reaction 3 WOF4(g) + 3/2 CH3CH(CH3)OH(g) → W(s) + 2 WF6(g) + 9/2 CO(g) + 6 H2(g) by ωB97M-V with measured sublimation enthalpies (remark: this method missed its lab check) => enthalpy change of the reaction at 298 K 7.02 eV